First-principles data

| Crystal | Space group | System | Functional | Remark | Substitution energy [eV] |
|---|---|---|---|---|---|
| Ag7Au3In2 | P3m1 | Ag-site Pb (site 1 of 7), 1 in 28 | DFT (r2SCAN) | doubtful: the cells may differ in a second way, such as a distortion that only some of them made, so their differences needn't come from the stated change | 0.26 |
| BaPd6Sb4 | P-6m2 | Sb-site As (9-fold site), 1 in 12 | hybrid DFT (HSE06) | - | 0.54 |